Computed values

compound	system	theory	remark	result
reaction AlH3(N(CH3)3)* → AlH3* + N(CH3)3* on Rh(111) precovered with 1.3 hfac per nm²	1.57 nm² cell, hfac: hexafluoroacetylacetonate	harmonic transition-state theory on optB88-vdW//rev-vdW-DF2	the same calculation in rev-vdW-DF2 missed its lab check on clean surfaces' barriers; it may split as it lands; only an estimate, as no saddle converged; may be too fast, as any rise to the separated fragments isn't counted	log10 of the forward rate constant in s⁻¹ (200 °C) -13.3; log10 of the forward rate constant in s⁻¹ (300 °C) -8.4; log10 of the forward rate constant in s⁻¹ (400 °C) -5.0
reaction Ru(acac)2(CO)2* + O* → Ru(CH3C(O)CHC(CH2)O)(acac)(CO)2* + OH* on Ru(10-11)	acac: acetylacetonate	harmonic transition-state theory on r2SCAN+rVV10//rev-vdW-DF2	the same calculation in rev-vdW-DF2 missed its lab check on barriers	log10 of the forward rate constant in s⁻¹ (200 °C, per site at unit coverages) -0.6; log10 of the forward rate constant in s⁻¹ (300 °C, per site at unit coverages) 1.8; log10 of the forward rate constant in s⁻¹ (400 °C, per site at unit coverages) 3.4; log10 of the backward rate constant in s⁻¹ (300 °C, per site at unit coverages) -1.5
reaction (CH3)2NNH2* → N(CH3)2* + NH2* on Ir(111) precovered with 3.1 acac per nm²	1.61 nm² cell, acac: acetylacetonate	harmonic transition-state theory on rev-vdW-DF2	this method missed its lab check on clean surfaces' barriers; the layer has a lower arrangement that the search missed; the layer rearranges into a higher form than its reference, and a lower one may exist; the search may have missed a lower arrangement of the layer; may be too fast, as any rise to the separated fragments isn't counted	log10 of the forward rate constant in s⁻¹ (200 °C) 8.2; log10 of the forward rate constant in s⁻¹ (300 °C) 8.5; log10 of the forward rate constant in s⁻¹ (400 °C) 8.8
the reaction Mo(CH2CHCH2)Cp(CO)2* + H* → MoCp(CO)2* + CH3CHCH2* on Mo(110) precovered with 4.6 H per nm²	1.75 nm² cell	harmonic transition-state theory on r2SCAN+rVV10//rev-vdW-DF2	the same calculation in rev-vdW-DF2 missed its lab check on clean surfaces' barriers; a bond is so stretched that an adsorbate may be little more than its pieces; an adsorbed state may be short-lived; a lower path, on which other bonds change too, may exist; the barrier may be too low, as DFT didn't follow the whole path; DFT didn't follow the whole path; may be too fast, as any rise to the separated fragments isn't counted	log10 of the forward rate constant in s⁻¹ (200 °C, per site at unit coverages) 0.6; log10 of the forward rate constant in s⁻¹ (300 °C, per site at unit coverages) 2.7; log10 of the forward rate constant in s⁻¹ (400 °C, per site at unit coverages) 4.3
reaction Al(EtCp)(CH3)2* → Al(EtCp)(CH3)* + CH3* on Al-terminated NiAl(100)	-	harmonic transition-state theory on rev-vdW-DF2	this method missed its lab check on barriers; an adsorbate's ring lies on the surface, and has nearly left its metal	log10 of the forward rate constant in s⁻¹ (200 °C) 8.3; log10 of the forward rate constant in s⁻¹ (300 °C) 9.1; log10 of the forward rate constant in s⁻¹ (400 °C) 9.7; log10 of the backward rate constant in s⁻¹ (300 °C, per site at unit coverages) 5.9
the reaction AlH(Cp)* → Al(Cp)* + H* on Al/Ru-terminated RuAl(110)	-	harmonic transition-state theory on optB88-vdW//rev-vdW-DF2	the same calculation in rev-vdW-DF2 missed its lab check on barriers; an adsorbate's ring lies on the surface, and has nearly left its metal	log10 of the forward rate constant in s⁻¹ (200 °C) 11.9; log10 of the forward rate constant in s⁻¹ (300 °C) 12.1; log10 of the forward rate constant in s⁻¹ (400 °C) 12.3